Calculated properties

At the LDA (VWN) level, C3Hf2Ti in P-3m1 (+1.5% (0001) biaxial strain, out-of-plane dimension fixed) shows an average DOS within approximately ±0.2 eV of the Fermi level of 0.155 states/eV per atom.